Neutral vanadium on the Nb site in NbVN2 (space group Pmm2, orthorhombic) (cell size N_atoms = 32) was studied in r²SCAN, where its density of states within about 0.4 eV of the Fermi level equals 0.152 states/eV per atom.
Within rVV10, a neutral S vacancy (site 3 of 4) in Zr3PtS4Te4 (space group Pm) (24-atom cell) is found to have a density of states within about 0.4 eV of the Fermi level of 0.385 states/eV per atom.